SrV<sub>2</sub>O<sub>6</sub> (space group C2/m, monoclinic)
functional: MS2
formation energy: -2.66 eV/atom

Cr<sub>3</sub>AgO<sub>8</sub> (space group P-1, triclinic), neutral Cu in an interstitial position (Cu<sub>i</sub>), 36-atom simulation cell
functional: HSE12
remark: doubtful
theoretical widest gap near the Fermi level: 1.858 eV